DFT results

MnNi3Ga2 (P4/mmm)
functional: r2SCAN
field gradient Vzz (Mn): 1.57 ×10²¹ V/m²
field gradient's asymmetry (Mn): 0.00
quadrupole coupling size (Mn): 12.5 MHz
highest NQR line (Mn): 3.75 MHz
field gradient Vzz (Ga): -1.29 ×10²¹ V/m²
field gradient's asymmetry (Ga): 0.00

triclinic Sr$_{2}$CrN$_{3}$ (P$\bar{1}$, no. 2)
functional: r2SCAN
mean electron mass: 1.60 m_e

tetragonal Fe$_{2}$Co$_{5}$Ni (I4/mmm, no. 139)
functional: r2SCAN
wavelength (dip in reflectance): 420 nm
reflectance (dip in reflectance): 54 %

triclinic Zr$_{8}$Ni$_{21}$ (P$\bar{1}$, no. 2)
functional: r2SCAN
resistivity times mean free path along worst axis: 32.5 ×10⁻¹⁶ Ω m²

Ba2Pt7O18 (P-1)
functional: r2SCAN
electrons per atom (filled shells, Ba 5p): 5.9
band centre from the valence band top (filled shells, Ba 5p): -10.80 eV
electrons per atom (filled shells, Pt 5d): 7.5
band centre from the valence band top (filled shells, Pt 5d): -4.41 eV
electrons per atom (filled shells, O 2p): 4.9
band centre from the valence band top (filled shells, O 2p): -3.85 eV

monoclinic Li$_{3}$CoMnO$_{6}$ (C2, no. 5)
functional: r²SCAN+U
mean electron mass: 4.60 m_e

tetragonal SrY$_{2}$Sn$_{9}$ (P4/mmm, no. 123)
functional: r2SCAN
shear modulus: 21.5 GPa
Young's modulus: 57.2 GPa
Poisson ratio: 0.33
density: 6.91 g/cm³
hydrostatic bulk modulus: 55.9 GPa
universal anisotropy index: 0.82

monoclinic Li$_{3}$Mg$_{2}$SbO$_{6}$ (C2/m, no. 12)
functional: r2SCAN
quadrupole coupling size (Sb): 34.6 MHz
highest NQR line (Sb): 9.85 MHz

monoclinic Sc$_{6}$SiTe$_{5}$ (C2/m, no. 12)
functional: r2SCAN
resistivity times mean free path along worst axis: 29.2 ×10⁻¹⁶ Ω m²
spin polarisation of current: -37 %

monoclinic trichloroethane (P2$_{1}$/c, no. 14)
functional: r²SCAN+rVV10 shifted to the HSE06 gap
refractive index at 589 nm (at 36° from c): 1.61
refractive index at 589 nm (along b): 1.72
refractive index at 589 nm (at 38° from a): 1.75

trigonal KZnScCl$_{6}$ (P$\bar{3}$1c, no. 163)
functional: r²SCAN+rVV10
distance to the next valence band: 0.00 eV

orthorhombic Y$_{2}$ZrO$_{5}$ (Pnma, no. 62)
functional: r2SCAN
gap slope with pressure: 5.0 meV/GPa
calculated gap slope with log volume: -0.93 eV
calculated least direct gap slope with log volume: -0.93 eV
hydrostatic bulk modulus: 185 GPa